HfZrSi2O8 (I-4), +2.4% biaxial strain in the (001) plane; DFT-r2SCAN; lowest optical phonon at the zone centre (negative if imaginary) 167.0 cm⁻¹; mean lattice thermal conductivity at 300 K 10.96 W/(m K); lattice thermal conductivity across the c axis at 300 K 11.60 W/(m K); lattice thermal conductivity along the c axis at 300 K 9.700 W/(m K); mean lattice thermal conductivity at 300 K with a single isotope of each element 11.06 W/(m K)
W₂OF₈ (C2/m), +1.2% biaxial strain in the (001) plane; r2SCAN+rVV10; lowest optical phonon at the zone centre (negative if imaginary) 26.31 cm⁻¹